Simulation summary

According to LAK on r²SCAN geometries, an O atom (bonded to 2 In and 2 Zn; 3.07 Å from the defect) at an O vacancy with one H 3.7 Å away (charge +1; as H on metal; the missing O was bonded to 3 In and 1 Zn; the metals nearest to the vacant site are Zn at 1.6 Å, In at 2.1 Å, In at 2.6 Å, Zn at 3.0 Å and In at 3.0 Å) in amorphous In-Ga-Zn oxide (In:Ga:Zn = 5:1:3) (remark: such values missed their lab check; a learned potential made the glass) has a quadrupole coupling C_Q of ¹⁷O of -2.47 MHz. At the LAK on r²SCAN geometries level, an O atom (bonded to 3 In at 2.04 to 2.15 Å) in a-In-Ga-O (cation ratio In:Ga = 1:1) (quenched sample no. 6, free of defects) (remark: such values missed their lab check; a learned potential made the glass) shows a quadrupole coupling C_Q of ¹⁷O of 2.89 MHz. At the r²SCAN with semicore states level, an O atom (bonded to 1 In and 2 Ga at 1.82 to 2.20 Å) in amorphous In-Ga-Zn oxide (In:Ga:Zn = 4:1:1) (defect-free, quenched sample 6) (remark: such values missed their lab check; a learned potential made the glass) shows a quadrupole coupling C_Q of ¹⁷O of 5.88 MHz. At the LAK on r²SCAN geometries level, an O atom (bonded to 2 In and 2 Ga at 1.94 to 2.24 Å) in amorphous In-Ga-Zn oxide (In:Ga:Zn = 3:1:1) (defect-free, quenched sample 7) (remark: such values missed their lab check; a learned potential made the glass) shows a quadrupole coupling C_Q of ¹⁷O of 1.51 MHz. According to LAK on r²SCAN geometries, an O atom (bonded to 4 Zn at 1.88 to 2.02 Å) (the higher in coupling of 2 such) in a-In-Zn-O (cation ratio In:Zn = 1:5) (quenched sample no. 6, free of defects) (remark: such values missed their lab check; a learned potential made the glass) has a quadrupole coupling C_Q of ¹⁷O of 1.28 MHz. At the LAK on r²SCAN geometries level, an O atom (bonded to 1 In and 2 Ga; 2.71 Å from the defect) at an O vacancy holding one H (charge +1; as H on metal; the missing O was bonded to 1 In and 2 Ga; nearest metals Ga at 1.7 Å, Ga at 2.1 Å, In at 2.5 Å, Ga at 3.0 Å and Zn at 3.6 Å) in amorphous In-Ga-Zn oxide (In:Ga:Zn = 3:2:1) (remark: such values missed their lab check; a learned potential made the glass; the sign means little, as η is near 1) shows a quadrupole coupling C_Q of ¹⁷O of -4.13 MHz. At the LAK on r²SCAN geometries level, an O atom (bonded to 1 In, 1 Ga and 2 Zn; 2.62 Å from the defect) at an O vacancy holding two H (charge 0; as two H on metals; the missing O was bonded to 2 In, 1 Ga and 1 Zn; nearest metals In at 2.0 Å, Ga at 2.3 Å, Zn at 2.6 Å, In at 2.6 Å and Zn at 3.5 Å) in amorphous InGaZnO4 with a low mass density of 4.75 g cm⁻³ (remark: such values missed their lab check; a learned potential made the glass; includes a lasting rearrangement of the glass) shows a quadrupole coupling C_Q of ¹⁷O of -2.39 MHz. At the LAK on r²SCAN geometries level, an O atom (bonded to 1 Ga and 2 Zn; 1.90 Å from the defect) at interstitial H (charge -1; as a hydroxyl; nearest metals Ga at 2.5 Å, Zn at 2.6 Å, Zn at 2.6 Å, Zn at 2.9 Å and Ga at 2.9 Å) in amorphous In-Ga-Zn-O (In:Ga:Zn = 1:1:4) (remark: such values missed their lab check; a learned potential made the glass; it may ionize in a larger cell; metals trap two of the electrons, and in HSE06 such forms are almost never as stable as charge +1) shows a quadrupole coupling C_Q of ¹⁷O of 2.90 MHz.